Task: estimate the DFT-r2SCAN result for a freestanding [001]-oriented nanowire, 0.58 nm in diameter, of HfSi2 in Cmcm (periodic Hf2Si4 cell of 6 atoms, competing spin-polarized solution, site moments reaching 0.4 μ_B and adding up to 0.8 μ_B per cell) (remark: its moments are unsure).
Answer: energy per 6-atom cell relative to the nonmagnetic state -0.022 eV